First-principles data

a single Hf adatom on Cu(110)
functional: r2SCAN+rVV10
remark: the adatom is metastable, as it's lower once it enters or rearranges the surface; the adatom is partly embedded, or the surface buckles under it
energy change for site exchange with a surface atom: -0.663 eV